First-principles data

According to rVV10, trigonal W₂S₃Se (P3m1, No. 156) has a mean atomic volume of 19.3 A^3/atom.